First-principles data

formula & symmetry & method & result \\
\hline
lanthanum lead zirconium oxide La₂PbZrO₆ & R3̄ & r²SCAN+rVV10 & formation energy -3.17 eV per atom \\
MgHfSi₂O₇ & C2 & PET-MAD-S 1.6 (machine-learned potential) & volume 11.4 Å³ per atom \\